DFT results

crystal & space group & functional & result \\
\hline
UK2RbBr6 & R3 & r²SCAN+U shifted to the HSE06 gap & no(589 nm) 1.71; nc(589 nm) 1.70 \\
TlMgFeCl5 & C2/c & r²SCAN+U+rVV10 shifted to the HSE06 gap & n(589 nm) at 32° from c 1.83; refractive index along the b axis at 589 nm 1.87; refractive index n at 52° from [100] (λ = 589 nm) 1.87 \\
C12H10N4 & P21/c & r²SCAN+rVV10 shifted to the HSE06 gap & refractive index n at 18° from [100] (λ = 589 nm) 1.58; refractive index along the b axis at 589 nm 1.99; n(589 nm) at 18° from c 2.33 \\
Ca(VO)2(PO4)2 & Fdd2 & r²SCAN+U shifted to the HSE06 gap & index of refraction along a at a wavelength of 589 nm 2.04; refractive index along the b axis at 589 nm 1.85; nc(589 nm) 1.93 \\